First-principles data

Within r2SCAN+rVV10, AuSi in #63 is found to have a bulk modulus B0 of 63 GPa. Within r²SCAN, TmSc2Bi in P4/mmm is found to have a bulk modulus B0 of 59 GPa. LiCdPO4 in #33 was studied in r²SCAN, where its bulk modulus B0 equals 78 GPa. Within r2SCAN+rVV10, stannite CuZn2GaSe4 is found to have a bulk modulus B0 of 70 GPa. Within r2SCAN+rVV10, La2Ti2O7 in Cmc21 is found to have a bulk modulus B0 of 150 GPa. Within r²SCAN, Th2CI3 in #12 is found to have a bulk modulus B0 of 16 GPa. ordered Cd0.2Zn0.8Te0.8S0.2 in #82 was studied in r2SCAN+rVV10, where its bulk modulus B0 equals 54 GPa. Within r2SCAN+rVV10, LaIn3 in #221 is found to have a bulk modulus B0 of 58 GPa. Within r²SCAN, YAg3O4 in Pm-3n is found to have a bulk modulus B0 of 146 GPa. Zr6OsSb2 in #189 was studied in r²SCAN, where its bulk modulus B0 equals 124 GPa. Bi2GeO5 in #36 was studied in r²SCAN, where its bulk modulus B0 equals 67 GPa. Within r²SCAN, Sr2Pt2Cu in #71 is found to have a bulk modulus B0 of 77 GPa.